Simulation summary

Crystal  Symmetry  System  Theory  Calculated smallest direct gap [eV]
YLuO3  Pnma, #62  -  DD-PBE0  6.732
NaSr2AcTe2Se2  P2/m  +3% uniaxial strain along [010]  DD-r2SCANH  2.640